Simulation summary

Task: estimate the DFT (r2SCAN) result for tetragonal CoFe3 in I4/mmm.
Answer: iron 3d occupation number per atom 6.8, DOS-weighted average of E − E_F over occupied Fe 3d states -2.53 eV, cobalt 3d occupation number per atom 7.8 and DOS-weighted average of E − E_F over occupied Co 3d states -2.62 eV

Task: estimate the hybrid DFT (HSE06) result for orthorhombic Al10Ge2O19 in Cmc2_1.
Answer: computed direct gap E_g^dir 4.21 eV and bandgap calculated with spin–orbit coupling (SOC) 4.16 eV

Q: What does DFT (r2SCAN) give for orthorhombic CuNi in Pmma?
A: The density of states at the Fermi level is 0.83 per eV per atom.

Task: estimate the DFT (r2SCAN) result for rhombohedral Sc8CS4 in R-3m.
Answer: formation energy from the elements -1.4 eV atom⁻¹

Task: estimate the hybrid DFT (HSE06) result for Ra2FePuO6 in Fm-3m.
Answer: computed energy gap 2.7 eV

Task: estimate the DFT (r2SCAN) result for RbK2HgF6 in P21/c.
Answer: volume per atom 19 Å³/atom

Task: estimate the DFT (r2SCAN) result for orthorhombic Rh6CoV2 in Fmmm.
Answer: density of states at the Fermi level 0.70 per eV per atom

Task: estimate the DFT (r2SCAN) result for hexagonal CuTm3SiS7 in P6_3.
Answer: nearest-neighbour Si–S distance 2.11 Å, nearest-neighbour Cu–S distance 2.21 Å and nearest-neighbour Tm–S distance 2.71 Å

Task: estimate the DFT (r2SCAN) result for Th2NpN5 in C2/c.
Answer: formation energy from the elements -1.6 eV atom⁻¹

Q: What does DFT (r2SCAN) give for Ba2ScSnO6 in Fm-3m?
A: The unsigned on-site spin magnetic moment (O, w/ SOC) is 0.17 μ_B and the spin contribution to the total magnetic moment with SOC is 1.00 μB per formula unit.

Task: estimate the DFT (r2SCAN) result for orthorhombic NpNi3Rb2S6 in Fmmm.
Answer: magnetic moment 0.2 Bohr magnetons per atom

Task: estimate the r2SCAN shifted to the HSE06 gap result for orthorhombic NbNd3O7 in Cmcm.
Answer: n (E ∥ a, λ = 589 nm) 2.16, refractive index n_b at 589 nm 2.15 and refractive index n_c at 589 nm 2.12

Task: estimate the DFT (r2SCAN) result for tetragonal Ru3Nb2Zr in P4/mmm.
Answer: zirconium 4d density of states at the Fermi energy per eV per zirconium atom 0.51, niobium 4d density of states at the Fermi energy per eV per niobium atom 1.15 and ruthenium 4d density of states at the Fermi energy per eV per ruthenium atom 0.76

Q: What does r2SCAN+rVV10 give for Rb5AuBr4 in I4/mmm?
A: The computed direct gap E_g^dir is 3.20 eV and the bandgap calculated with spin–orbit coupling (SOC) is 3.11 eV.

Q: What does DFT (r2SCAN) give for trigonal AlPdLiF6 in P-31c?
A: The average Li Bader charge is 0.92 e, the average Pd Bader charge is 1.40 e, the average Al Bader charge is 2.64 e and the average F Bader charge is -0.83 e.

Task: estimate the r2SCAN shifted to the HSE06 gap result for orthorhombic TlLi2F5 in Cmcm.
Answer: n (E ∥ a, λ = 589 nm) 1.48, refractive index n_b at 589 nm 1.50 and refractive index n_c at 589 nm 1.56

Task: estimate the DFT (r2SCAN) result for tetragonal Bi5Co5Nb4 in I-4.
Answer: hole effective mass in the ab plane 3.2 m₀ and c-axis hole effective mass 1.3 m₀

Task: estimate the r2SCAN+rVV10 result for monoclinic C16H12CuN4O4 in C2/c.
Answer: bulk modulus B_0 11 GPa

Task: estimate the DFT (r2SCAN) result for monoclinic Ti3Te3S in P2_1/m.
Answer: electric field gradient (EFG) V_zz at sulfur nuclei 0.74 ×10²¹ V/m², asymmetry parameter η of the S EFG tensor 0.70, magnitude of the S quadrupole coupling constant 1.24 MHz and highest S NQR frequency 0.671 MHz

Task: estimate the r2SCAN + SOC result for orthorhombic Sr2Sb2O5 in Pnma.
Answer: bandgap (r2SCAN, SOC included) 2.57 eV

Task: estimate the DFT (r2SCAN) result for tetragonal Ni4Ca2Sb3As in P-4m2.
Answer: ρ × λ (worst axis) 27.5 ×10⁻¹⁶ Ω m²

Q: What does r2SCAN+rVV10 give for SrBi2 in Cmcm?
A: The shortest Bi–Bi distance is 3.13 Å and the nearest-neighbour Sr–Bi distance is 3.43 Å.

Q: What does DFT (r2SCAN) give for Mg3Ru2 in P4132?
A: The formation energy from the elements is -0.1 eV atom⁻¹.

Task: estimate the DFT (r2SCAN) result for Hf2RhAg3 in P4mm.
Answer: shear elastic modulus 39.0 GPa, elastic modulus 107 GPa, Poisson's ratio σ 0.38, volumetric mass density 12.2 g/cm3, incompressibility K 145 GPa and universal anisotropic index 11

Q: What does DFT (r2SCAN) give for ErCo4B in P6/mmm (remark: metallic, and in good metals electrons carry most of the heat)?
A: The Pugh's ratio B/G is 2.20, the longitudinal wave speed c_L is 5.41 km s⁻¹, the transverse speed of sound is 2.88 km s⁻¹, the mean sound velocity v_m is 3.21 km s⁻¹, the T_D is 417 K and the κ_min is 1.2 W m-1 K-1.

Q: What does DFT (r2SCAN) give for LaCdTl in P63/mmc?
A: The hyperbolic bandwidth is 0.00 eV and the avg. Im ε_inter for λ from 800 to 2500 nm is 33.

Q: What does r2SCAN+rVV10 give for Y6BiSb2Te3 in C2/m?
A: The formation energy from the elements is -1.5 eV atom⁻¹.

Q: What does DFT (r2SCAN) give for orthorhombic V2TiC in Cmcm?
A: The ħω_p is 3.29 eV, the Fermi-surface rms average of v_F is 2.58 ×10⁵ m/s, the electrical resistivity times electron MFP is 13.1 ×10⁻¹⁶ Ω m², the minimum unscreened plasma frequency is 2.64 eV, the largest intraband plasma frequency is 3.59 eV and the ρλ product along the best axis is 10.3 ×10⁻¹⁶ Ω m².

Task: estimate the DFT (r2SCAN) result for Y2CmN3 in P-3m1.
Answer: volume per atom 15 Å³/atom

Task: estimate the DFT (r2SCAN) result for monoclinic Zn2Ag3Mg2 in C2/m.
Answer: computed energy gap 0.0 eV

Task: estimate the DFT (r2SCAN) result for Ag2AuSn2 in P-1.
Answer: silver 4d density of states at the Fermi energy per eV per silver atom 0.054, gold 5d density of states at the Fermi energy per eV per gold atom 0.068, tin 5s density of states at the Fermi energy per eV per tin atom 0.069 and tin 5p density of states at the Fermi energy per eV per tin atom 0.47

Q: What does DFT (r2SCAN) give for hexagonal Al3ScY5 in P-62m?
A: The volume per atom is 26 Å³/atom.